compound  space group  system  method  remark  valence band maximum below the vacuum level [eV]  experiment
SnSiO$_4$  -  film, in (100) orientation,, around 9 Å in thickness, indices relative to the ordered structure's axes  r2SCAN+rVV10  -  7.80  -
SnHf$_2$S$_6$  -  neutral vacancy on the sulfur sublattice (next to 1 Hf and 2 Sn) in a sheet, 27-site supercell  GGA-PBEsol  doubtful  5.90  -
TiHfSe$_4$  P2$_1$/m  (010) surface plane, film 7.7 angstroms in thickness  RPBE  -  5.84  -
GaAl3PAs3  R3m  (11-20) surface, 10.0 Å film  PBE+D3(BJ)  -  5.18  -
wurtzite AlAs  P63mc  (11-20) surface, 10.0 Å film  rSCAN  -  5.77  AlAs (F-43m): ionisation energy = 6 eV
barium chloride (BaCl$_2$)  P$\bar{6}$2m  (10$\bar{1}$0) surface plane, film 6.9 angstroms in thickness  GGA-PBEsol  -  7.53  -
Sn3V2O8  C2  sheet, 1 layer  LDA+U  -  5.81  -
ZnMgO$_2$  R$\bar{3}$m  (11$\bar{2}$0) surface plane, film 9.1 angstroms in thickness  LDA  -  5.20  -